Calculated properties

Q: What does DFT (PBEsol) give for Ti7Co3 in #186?
A: The DOS within ~0.4 eV of EF is 1.239 states/eV per atom.

Q: What does r2SCAN-L give for Pd9ZnBi2 in P4/mmm?
A: The DOS within ~0.4 eV of EF is 0.497 states/eV per atom.

Task: estimate the HSE06 hybrid DFT result for substitutional O on the N site (site 2 of 6) in TaW4MoN6 in #156 (1/24 substitution) (remark: doubtful: the cell isn't fully relaxed).
Answer: DOS within ~0.4 eV of EF 0.491 states/eV per atom

Q: What does DFT (PBEsol) give for Sr2ZnIn2 in C2/m?
A: The DOS within ~0.4 eV of EF is 0.668 states/eV per atom.

Q: What does TM give for Zr5Sn4 in P63/mcm?
A: The DOS within ~0.4 eV of EF is 0.598 states/eV per atom.

Task: estimate the DFT (PBEsol) result for Pt4Zn3Au in #42.
Answer: DOS within ~0.4 eV of EF 0.402 states/eV per atom, modulus of rigidity (Hill average) 43.34 GPa, Young's modulus (Voigt–Reuss–Hill average) 121.2 GPa, maximum zone-centre vibrational frequency of the computational cell 197.6 cm^-1, PtZn–PtAu mixing energy (Pmmn endmembers as reference) -0.523 meV per atom and polycrystalline Poisson's ratio ν (Hill average) 0.398

Q: What does mBEEF give for substitutional Be on the Si site in ε-FeSi-type nickel monosilicide (1/16 substitution)?
A: The DOS within ~0.4 eV of EF is 0.298 states/eV per atom.

Task: estimate the r2SCAN meta-GGA result for Ba2Ir2BSn2 in #12.
Answer: DOS within ~0.4 eV of EF 0.381 states/eV per atom